Calculated properties

* CeAsS (P4/nmm, #129), selenium replacing sulfur (Se<sub>S</sub>), doped with 25% selenium: GGA-PBE lattice constant a 3.977 Å, lattice constant c 8.505 Å, mean distance from the doped site to its 5 nearest neighbours 2.925 Å, change in volume per atom 2.182 %
* In<sub>3</sub>PAsSb (P1, #1): GGA-PBE lattice constant a 4.419 Å, lattice constant b 6.260 Å, lattice constant c 7.662 Å, density 5.175 g/cm³, mean distance to the nearest neighbour 2.650 Å, mean distance from P to its 4 nearest neighbours 2.610 Å
* NaNbS2 (P63/mmc), Li substituting for Na, 1 in 8: r²SCAN lattice constant a 3.408 Å, lattice constant c 14.00 Å, mean distance from the doped site to its 6 nearest neighbours 2.723 Å, change in volume per atom -1.110 %
* TaPbS<sub>2</sub> (P6<sub>3</sub>/mmc, #194), arsenic replacing lead (As<sub>Pb</sub>), on 1 of 8 sublattice sites: GGA-PBEsol lattice constant a 3.312 Å, lattice constant c 17.69 Å, change in volume per atom -1.311 %
* 2H-WTe2 (P63/mmc): r2SCAN+rVV10 lattice constant a 3.539 Å, lattice constant c 14.21 Å, density 9.458 g/cm³, mean distance to the nearest neighbour 2.723 Å, mean spacing of the layers 7.107 Å [experimental value: WTe2 (orthorhombic, Pmn21): density 9.43 g/cm³ (298 K)]
* rock-salt KCl (Fm-3m, #225), sulfur replacing chlorine (S<sub>Cl</sub>), on 1 of 16 sublattice sites: GGA-PBEsol lattice constant a 6.234 Å, mean distance from the doped site to its 6 nearest neighbours 3.158 Å, change in volume per atom 0.514 %
* YPd3N2I2 (Cc), Br substituting for I (3-fold site), 1 in 8: GGA-PBE lattice constant a 11.04 Å, lattice constant b 11.51 Å, lattice constant c 5.912 Å, mean distance from the doped site to its 2 nearest neighbours 2.736 Å, change in volume per atom -0.803 %
* WC-type TaAs, carbon replacing arsenic (C<sub>As</sub>), biaxial ε<sub>∥</sub> = +1.5% on (0001), 5.56% C: GGA-PBE lattice constant a 3.468 Å, lattice constant c 3.406 Å, mean distance from the doped site to its 6 nearest neighbours 2.424 Å, change in volume per atom -1.141 %
* SnGe4SeTe4 (Cm): r2SCAN+rVV10 lattice constant a 7.237 Å, lattice constant b 4.185 Å, lattice constant c 18.15 Å
* SnGe<sub>3</sub> (R3m, #160), silicon replacing germanium (Si<sub>Ge</sub>) (next to 4 Ge), in-plane biaxial strain of +0.5%, (0001) orientation (pseudocubic {111}), 1-in-21 substitution: GGA-PBEsol lattice constant a 4.191 Å, lattice constant c 20.40 Å, mean distance from the doped site to its 4 nearest neighbours 2.469 Å, change in volume per atom -0.238 %
* Pt<sub>2</sub>GeSi (Pmc2<sub>1</sub>, #26): GGA-PBE lattice constant a 3.691 Å, lattice constant b 6.101 Å, lattice constant c 5.738 Å, density 12.62 g/cm³, mean distance to the nearest neighbour 2.450 Å, shortest distance between two atoms 2.405 Å
* CoCuAl (F-43m), Zn substituting for Co, 1 in 8: GGA-PBEsol lattice constant a 5.497 Å, mean distance from the doped site to its 4 nearest neighbours 2.385 Å, change in volume per atom 1.826 %
* In<sub>5</sub>GaSe<sub>6</sub> (Cm, #8): r2SCAN+D3(BJ) lattice constant a 16.94 Å, lattice constant b 3.971 Å, lattice constant c 12.41 Å, density 5.388 g/cm³, mean distance to the nearest neighbour 2.593 Å, β of the conventional cell 124.4 °
* face-centered cubic Co, germanium at a substitutional site (Ge<sub>Co</sub>), on 1 of 27 sublattice sites: GGA-PBE lattice constant a 3.525 Å, mean distance from the doped site to its 12 nearest neighbours 2.538 Å, change in volume per atom 0.577 %
* LuCuNI (P3m1, #156): GGA-PBEsol lattice constant a 3.723 Å, lattice constant c 6.504 Å, density 8.070 g/cm³, mean distance to the nearest neighbour 2.166 Å, shortest distance between two atoms 1.867 Å
* Li<sub>6</sub>VBr<sub>8</sub> (I4/mmm, #139), sulfur replacing bromine (S<sub>Br</sub>) (6-fold site), on 1 of 16 sublattice sites: LDA lattice constant a 7.489 Å, lattice constant c 10.64 Å, mean distance from the doped site to its 6 nearest neighbours 2.366 Å, change in volume per atom -0.364 %